First-principles data

Au8Cu (space group I4/mmm) was studied in BEEF-vdW (remark: doubtful: it includes the strain energy of another functional's geometry), where its E_form equals 0.02 eV/atom.
LuHOS (space group P21/m) was studied in GGA-PBEsol, where its E_form equals -2.08 eV/atom.
NiCo4V4 (space group I4/mmm, tetragonal) was studied in r²SCAN, where its E_form equals -0.04 eV/atom.
Within PET-MAD-S 1.6 (machine-learned potential), Al4SbTe3 (space group I4/mmm, tetragonal) is found to have an E_form of -0.24 eV/atom.